Calculated properties

r²SCAN run on Y5C [No. 166] finished: net spin moment = 0.0 μB/atom
r²SCAN+rVV10 run on copper(II) fluorosulfate [No. 2] finished: net spin moment = 0.0 μB/atom
r²SCAN+rVV10 run on CsCuNpS3 [Cmcm] finished: net spin moment = 0.5 μB/atom
r²SCAN+U run on Ba2LuFeO6 [No. 225] finished: net spin moment = 0.0 μB/atom
r²SCAN+U+rVV10 run on MnCr2O8 [No. 147] finished: net spin moment = 0.3 μB/atom
r²SCAN run on Cr5Ge3 [No. 140] finished: net spin moment = 0.0 μB/atom
r²SCAN+U run on strontium molybdenum trioxide [No. 2] finished: net spin moment = 0.0 μB/atom
r²SCAN+U run on RbFe(SeO3)(SeO4) [R-3m] finished: net spin moment = 0.0 μB/atom
r²SCAN+rVV10 run on Cs2NiP2S6 [P21/c] finished: net spin moment = 0.0 μB/atom
r²SCAN run on CuPtO2 [Pmna] finished: net spin moment = 0.0 μB/atom
r²SCAN+rVV10 run on Rb2MnSe2 [No. 72] finished: net spin moment = 0.0 μB/atom
r²SCAN+U run on InVO(PO4) [No. 2] finished: net spin moment = 0.0 μB/atom
r²SCAN run on B13N2 [No. 12] finished: net spin moment = 0.0 μB/atom
r²SCAN+U run on Y2VO5 [No. 15] finished: net spin moment = 0.1 μB/atom
r²SCAN+U run on MnGa4O8 [No. 12] finished: net spin moment = 0.2 μB/atom
r²SCAN+U+rVV10 run on CoSb2O3Br2 [P-1] finished: net spin moment = 0.0 μB/atom
r²SCAN+rVV10 run on NaCeSe2 [No. 166] finished: net spin moment = 0.2 μB/atom
r²SCAN run on gadolinium orthoaluminate [No. 74] finished: net spin moment = 0.0 μB/atom
r²SCAN run on Ba3AgPdO6 [No. 167] finished: net spin moment = 0.1 μB/atom
r²SCAN+U run on Mg2V3O8 [P63mc] finished: net spin moment = 0.2 μB/atom
r²SCAN+U+rVV10 run on oxovanadium(IV) hydroxide [No. 15] finished: net spin moment = 0.2 μB/atom
r²SCAN+U run on Ag3CoF6 [No. 14] finished: net spin moment = 0.0 μB/atom
r²SCAN run on KNaGdNbO5 [No. 129] finished: net spin moment = 0.8 μB/atom
r²SCAN run on CrAu4 [No. 87] finished: net spin moment = 0.0 μB/atom
r²SCAN+U run on FeSiP3O11 [No. 167] finished: net spin moment = 0.0 μB/atom
r²SCAN run on KCuUS3 [No. 63] finished: net spin moment = 0.3 μB/atom
r²SCAN+U run on NiSnTeO6 [No. 163] finished: net spin moment = 0.0 μB/atom